r2SCAN+D3(BJ) run on monoclinic HfPtSe₆Sn (Cm, monoclinic) (remark: without LO-TO splitting) finished: highest phonon wavenumber at q = 0 (without LO–TO splitting) = 244 cm-1